YBaTe₂ (R3̄m, No. 166)
functional: MS2
density of states within about 0.2 eV of the Fermi level: 0.450 states/eV per atom
mean Fermi velocity: 5.834 10⁵ m/s

Al$_{2}$PAs (R3m)
functional: DFT (PBEsol)
volume: 21.6 Å³ per atom

CuSbS (Pmn2$_{1}$)
functional: DFT (r2SCAN)
formation energy: -0.15 eV per atom

trichromium silicide (Pm$\bar{3}$n), biaxial ε$_{∥}$ = -2.4%, (001) plane
functional: hybrid DFT (HSE06)
lowest optical phonon at the zone centre (negative if imaginary): 227.7 cm⁻¹

CaAlNi$_{4}$ (F$\bar{4}$3m)
functional: DFT (r2SCAN)
density: 6.255 g/cm³
mean distance to the nearest neighbour: 2.540 Å
lattice constant a: 6.843 Å
mean distance from the Al site to its 16 nearest neighbours: 2.866 Å

InAl2B2N5 (Imm2), -1.5% uniaxial strain along [001]
functional: TPSS
calculated band gap: 2.27 eV

Mg$_{4}$SiGeO$_{8}$ (F$\bar{4}$3m)
functional: HLE16
remark: doubtful
hole mass (harmonic mean over directions): 3.030 m_e

HfSe$_{2}$Br$_{2}$ (C2/m)
functional: vdW-DF-C09
calculated smallest direct gap: 0.732 eV